First-principles data

SiH3 on the hydroxylated (-111) facet of monoclinic-phase ZrO2 bearing 4.5 bridging OH nm⁻², non-dissociative adsorption, θ = 0.75 nm⁻² by r2SCAN+rVV10 (remark: not checked against measurements; a bond of the surface opens) → E_slab+ads − E_slab − E_ads,free -1.53 eV
Hf(OiPr)4 adsorbed on bare Cu(111), non-dissociative adsorption, θ = 0.67 nm⁻² by vdW-DF2 (remark: the same calculation in r2SCAN+rVV10 missed its lab check; counts from the monomer, though the vapour can be largely dimers) → E_slab+ads − E_slab − E_ads,free -1.04 eV
N2/anatase-TiO2(101), clean surface, non-dissociative adsorption, θ = 0.86 nm⁻² by r2SCAN+rVV10 → E_slab+ads − E_slab − E_ads,free -0.34 eV
EtSH adsorbed on bare GaAs(110), coverage 0.74 per nm², intact by ωB97M-V//r2SCAN+rVV10 (remark: the same calculation in r2SCAN+rVV10 missed its lab check) → E_slab+ads − E_slab − E_ads,free -1.00 eV
HfF4 adsorbed on the β-Si3N4(0001) surface bearing 6.0 F and 6.0 NH groups per nm², non-dissociative adsorption, θ = 0.67 nm⁻² by RPBE-D3//r2SCAN+rVV10 (remark: not checked against measurements) → E_slab+ads − E_slab − E_ads,free -0.51 eV
hexafluorobutadiene adsorbed on AlN(0001), with NH2 on three in four of the top Al atoms and NH3 on the rest, non-dissociative adsorption, θ = 1.00 nm⁻² by HSE06-D3//r2SCAN+rVV10 (remark: not checked against measurements; the slab has an unscreened polarization field; at best metastable, as a reacted form is lower in r2SCAN+rVV10) → E_slab+ads − E_slab − E_ads,free -0.37 eV
NH3 on the (110) surface of molybdenum by optB88-vdW//rev-vdW-DF2 (remark: the same calculation in rev-vdW-DF2 missed its lab check) → chemisorption or physisorption energy (negative if bound) -1.12 eV
RuCp2 adsorbed on amorphous SiO2 with 4.1 OH per nm², non-dissociative adsorption, θ = 0.69 nm⁻² by r2SCAN+rVV10 (remark: this method missed its lab check; one small patch, and a learned potential made the glass; the surface is metastable, as it has a lower form) → E_slab+ads − E_slab − E_ads,free -1.01 eV
EtSH adsorbed on TiN(111), with a full layer of NH in the places of the next N, coverage 1.08 per nm², intact by RPA@PBEsol//r2SCAN+rVV10 (remark: not checked against measurements; an idealized termination) → E_slab+ads − E_slab − E_ads,free -0.32 eV
H2 adsorbed on Ru(0001) precovered with 1.3 chd per nm², 1.59 nm² cell, chd: 1,3-cyclohexadiene by r2SCAN+rVV10//rev-vdW-DF2 (remark: the same calculation in rev-vdW-DF2 missed its lab check on clean surfaces; the search may have missed a lower arrangement of the layer) → chemisorption or physisorption energy (negative if bound) -0.65 eV
c-[CH2CH2CH2CHCH] adsorbed on Al3Ta(110) with Al termination by rev-vdW-DF2 (remark: this method missed its lab check) → chemisorption or physisorption energy (negative if bound) -0.61 eV, reaction energy of formation from gaseous CH4 and gaseous H2 4.20 eV
HfCl4 adsorbed on OH-terminated amorphous HfO2 (6.7 OH nm⁻²), non-dissociative adsorption, θ = 0.84 nm⁻² by r2SCAN+rVV10 (remark: not checked against measurements; one small patch, and a learned potential made the glass) → E_slab+ads − E_slab − E_ads,free -2.85 eV
OH adsorbed on 4H-SiC(0001), with one H on each top Si atom, coverage 1.02 per nm², intact by RPBE-D3//r2SCAN+rVV10 (remark: not checked against measurements; a self-trapped state could be lower; the gap nearly closes, so it's sensitive to the cell and method; at best metastable, as a reacted form is lower in r2SCAN+rVV10) → E_slab+ads − E_slab − E_ads,free -0.33 eV
atomic Cl adsorbed on Si-terminated C54-TiSi2(111) by r2SCAN+rVV10//rev-vdW-DF2 (remark: the same calculation in rev-vdW-DF2 missed its lab check) → chemisorption or physisorption energy (negative if bound) -3.32 eV, reaction energy of formation from gaseous HCl and gaseous H2 -1.05 eV
AlH2(acac)/Rh(111) adsorption system, acac: acetylacetonate by r2SCAN+rVV10//rev-vdW-DF2 (remark: the same calculation in rev-vdW-DF2 missed its lab check; some starts fell apart, so it may be short-lived; the slab's lower magnetic state isn't used) → chemisorption or physisorption energy (negative if bound) -3.34 eV, ΔE_form (ref. Al(s), CH4(g), H2O(g), H2(g)) 1.58 eV
trimethyl(pyrrolidino)silane adsorbed on W(110), with half a layer of O in threefold hollows (2×1), non-dissociative adsorption, θ = 0.88 nm⁻² by r2SCAN+rVV10 (remark: not checked against measurements) → E_slab+ads − E_slab − E_ads,free -1.05 eV